{"compound": "orthorhombic As₂B₂GaSb", "space_group": "Imm2, No. 44", "method": "PET-OMAD-S (machine-learned potential)", "Voigt–Reuss–Hill shear modulus [GPa]": 55.37, "Hill-averaged Young's modulus [GPa]": 139.1, "Poisson's ratio from the Hill-averaged bulk and shear moduli": 0.256, "empirically estimated Vickers hardness [GPa]": 8.361, "longitudinal sound speed in the polycrystalline material [km/s]": 5.426, "polycrystalline transverse sound velocity [km/s]": 3.107}